Calculated properties

Crystal, Case, Method, Remark, Result
Mo(CH2CHCHCH2)3(g) + 12 H2O(g) → Mo(s) + 12 CO(g) + 21 H2(g), -, ωB97M(2) with measured sublimation enthalpies, the same calculation in ωB97M-V missed its lab check, 298 K reaction enthalpy 12.96 eV
aqueous Si-Ge scission with F⁻ as the etching species (SiH(OH)2-GeH3 cluster for SiGe), "3 additional explicit water molecules, 1 M etchant, associative mechanism", ωB97M-V/C-PCM//B3LYP-D4, "this method missed its lab check; in ωB97M-V/SMD it lies below a neighboring minimum, so is no barrier from that side", "G_rel(TS2) at 25 °C (Si–Ge bond rupture, isolated reactants = 0) 12.7 kJ/mol"
the 180° domain wall on (21-30) in wurtzite CdSe, "an IDB* with a kink every 2½ cells, whose step moves those kinks", r²SCAN+rVV10, not checked against measurements, "σDW 122.7 mJ/m²; Ea for one-step motion of the whole domain wall, per unit area 60.6 mJ/m²; threshold field for barrier-free displacement of the whole domain wall at 0 K 18 MV/cm; ΔP (across the wall) 98.0 μC cm⁻²"
the gas-phase reaction Hf(CH3O)3Cp + HOSiH2OSiH2OH → Hf(OSiH2OSiH2OH)(CH3O)2Cp + CH3OH, second reactant: a molecular model of a pair of neighbouring silanols; surface modeled: silica, ωB97X-D3(BJ), -, Hf–O interatomic distance for the bond that reacts in the first reactant 1.94 Å; first-reactant Mayer bond order for the Hf–O bond that undergoes reaction 1.02; Hirshfeld charge of Hf in the first reactant 0.73 e; d(H–O) of the reacting bond in the second reactant 0.97 Å; MBO(H–O) for the reacting bond in the second reactant 0.93
"β-Si3N4(0001) (6.0 NH2/nm², 6.0 NH/nm²)", "N atom (in Cl3H3MoN2; bonded to 2 H and N; accepting an H bond from N, donating an H bond to Cl) of the adsorbed product of the step N-MoCl4* + N2H4 → N-MoCl3(NHNH2)* + HCl (earlier: MoCl5 binds at N-H and loses Cl as HCl), 0.67 nm⁻² coverage", PBEsol ΔSCF on r²SCAN+rVV10 geometries, "its lab check passed, but had no case like this; the product may have lower forms", "N 1s BE (vs. E_vac of the adsorbate-free surface, one-point calibration to experiment) 403.32 eV; ΔBE(N 1s) vs. the substrate peak 2.77 eV"
HfO2 in the orthorhombic Pbcn structure with 3.12% Al and 3.12% Ta substitution on the cation sublattice, "zero stress, one Hf30AlTaO64 special quasirandom structure (SQS)", r2SCAN meta-GGA, not checked against measurements, calculated Eg (counting any defect levels) 4.68 eV
electron-impact ion-pair dissociation of gas-phase [NbF5]2 into NbF5⁺ and NbF5⁻, -, ωB97M-V//ωB97X-D3(BJ), not checked against measurements, thermodynamic energy threshold E_thr at 0 K 12.27 eV
α-cristobalite SiO2(101) with 4.9 single silanols per nm², "adsorbed product of the step O-H* + Hf(NEtMe)4 → O-Hf(NEtMe)3* + HNEtMe, coverage 0.61 per nm²", r²SCAN on r²SCAN+rVV10 geometries, the product may have lower forms, ΔVL on adsorption with respect to the adsorbate-free substrate -0.43 eV
reaction Ir(EtCp)(cod)* → Ir(cyclo[C(CHCH3)CHCHCHCH])(cod)* + H* on Ir(111) precovered with 5.0 O per nm², "1.61 nm² cell, cod: 1,5-cyclooctadiene", harmonic transition-state theory on r²SCAN+rVV10//rev-vdW-DF2, "the same calculation in rev-vdW-DF2 missed its lab check on clean surfaces' barriers; any barrier to entering the layer is left out; may be too fast, as any rise to the separated fragments isn't counted", "log10 of the reactive uptake coefficient at 300 °C, excluding site blocking by the layer 0.0"
CoSi(100) slab with one W atom substituted at the Si site 0.6 Å below its Co/Si-terminated surface, -, r²SCAN+rVV10 on rescaled rev-vdW-DF2 geometries, the same calculation in rev-vdW-DF2 missed its lab check on pure metals; the slab may have a lower magnetic state; the clean slab may be magnetic, substitutional energy of W at the Si site (μ_W and μ_Si from the pure solids) 1.93 eV
a Ge dangling bond (backed by three Ge) with N in place of the Ge near the interface of Al2O3 on Ge(001), "0.3 Å into the Ge from interface 1, the upper (001) face of Ge against Al2O3", r2SCAN meta-GGA, one site in one model; includes a wider rearrangement of the stack; not checked against measurements, passivation reaction energy (negative if exothermic) exchanging atoms with N2 molecules and Ge (Fermi level at mid-gap of Ge) 1.63 eV
gaseous BH3(thf), name: trihydrido(tetrahydrofuran)boron, B2GP-PLYP-D3(BJ)//ωB97X-D3(BJ), not checked against measurements; the ion is at best metastable, vertical detachment energy of the anion (weakly bound fragments) 0.23 eV
gaseous CFClI, name: chlorofluoroiodomethyl radical, binary-encounter-Bethe (BEB) theory on Hartree-Fock orbitals with an ωB97M-V threshold, not checked against measurements, ionization rate constant Kiz for Maxwellian electrons at Te = 2 eV 3.5e-16 m³/s; ionization rate constant Kiz for Maxwellian electrons at Te = 3 eV 2.6e-15 m³/s; ionization rate constant Kiz for Maxwellian electrons at Te = 5 eV 1.6e-14 m³/s; ionization rate constant Kiz for Maxwellian electrons at Te = 10 eV 7.5e-14 m³/s
gaseous AuCl3, name: gold trichloride, ωB97M-V//ωB97X-D3(BJ), -, Cl 3p contribution to the orbital occupied by the extra electron at the optimized anion geometry 60 %; Au 5d contribution to the orbital occupied by the extra electron at the optimized anion geometry 31 %; Au 6s contribution to the orbital occupied by the extra electron at the optimized anion geometry 6 %; root-mean-square radius of the excess electron's orbital at the optimized anion geometry 2.1 Å
H at an interstitial site in amorphous In-Zn oxide (In:Zn = 1:3 at. ratio), "averaged over samples, EF at the CBM, relative to ½H2", HSE06 hybrid DFT, a learned potential made the glass; not checked against measurements, "E_f at the most stable site (q = +1) -1.35 eV; ΔEf(q = -1) at the lowest-energy site, with q = -1 limited to the hydride 1.04 eV"
"HfO2 in the polar orthorhombic Pca2_1 structure with Gd replacing 6.25% and Ce replacing 3.12% of the cations, charge-balanced by vacancies on 1.56% of the O sites", "zero stress, single Hf29Gd2CeO63 SQS, homogeneous polarization switching via the tetragonal phase", r2SCAN meta-GGA, not checked against measurements, "ferroelectric switching barrier 66.3 meV per formula unit; energy of the switched state referenced to the as-built state, dopants staying on the same sites 31.2 meV per formula unit; half of the polarisation reversal 2P_s along the c-axis 45.4 μC cm⁻²"